formula	case	functional	length of the Ru–Cl bond that is cleaved in the reaction [Å]	Mayer bond index of the Ru-Cl bond that the reaction cleaves	length of the H–O bond that is cleaved in the reaction [Å]	Mayer bond index of the H-O bond that the reaction cleaves	Ru-O bond distance (bond that forms during the reaction) [Å]	MBO(Ru–O) for the bond formed during the reaction
gas-phase adduct of RuCl2(CO)3 with HCOOH preceding protonolysis to Ru(HCOO)Cl(CO)3 and HCl	singlet	ωB97X-D3(BJ)	2.40	0.75	1.01	0.84	2.15	0.30